DFT results

compound  case  theory  remark  electronic energy of the product complex relative to the isolated reactants [kJ mol⁻¹]
the aqueous cleavage of the Si-N bond of SiCl(OH)2-NHSiH3 (a cluster model of nitride with leftover Cl) by water (helped by NH3)  3 further explicit waters, etchant at 1 mol/L, associative path  ωB97M-V/SMD//B3LYP-D4  this method missed its lab check  -90.6